First-principles data

Q: What does DFT-r2SCAN give for a silicon-for-boron substitution neighboring a vacant boron site in BN (boron nitride) (F-43m, #216)?
A: The binding energy (positive if they attract) (Si_B(+1) + v_B(0) → Si_B–v_B(+1)) is 0.30 eV, the binding energy (positive if they attract) (Si_B(+1) + v_B(-1) → Si_B–v_B(0)) is 1.37 eV and the binding energy (positive if they attract) (Si_B(+1) + v_B(-2) → Si_B–v_B(-1)) is 2.08 eV.

Task: estimate the r2SCAN with HSE06 band edges result for Mg on Lu's site in zircon-type LuVO4 (I41/amd) (remark: further charges may be stable).
Answer: unpaired electrons (charge 0) 1 and unpaired electrons (charge -1) 0.00

Task: estimate the r2SCAN+rVV10 with HSE06 band edges result for Ni on Sn's site in BaZnSnS4 (Fdd2) (site 16b at 0.07 0.38 0.29, in the growth that favours it most) (remark: further charges may be stable).
Answer: formation energy with Fermi level at valence band top (charge +3) 1.82 eV, formation energy with Fermi level at valence band top (charge +2) 1.46 eV, formation energy with Fermi level at valence band top (charge +1) 1.58 eV, formation energy with Fermi level at valence band top (charge 0) 2.09 eV, formation energy with Fermi level at valence band top (charge -1) 3.31 eV and formation energy with Fermi level at valence band top (charge -2) 5.72 eV

Task: estimate the DFT-HSE06 result for Sm on Ag's site in Ag5(PO4)Se (P4/nmm) (site 2c at 0.25 0.25 0.03) (remark: further charges may be stable; 4f levels left out).
Answer: transition level above valence band (+2/+1) 1.26 eV, transition level below conduction band (+2/+1) 0.09 eV, transition level above valence band (+1/0) 1.33 eV and transition level below conduction band (+1/0) 0.02 eV